DFT results

* Pt/Ru(0001) with an interlayer of Rh and −1.3% strain on the slab: RPBE with the computational hydrogen electrode overpotential for oxygen electroreduction 0.556 V, HER overpotential 0.14 V
* Pd/Ir(111) (ε = −0.8%): RPBE with the computational hydrogen electrode overpotential for oxygen electroreduction 0.646 V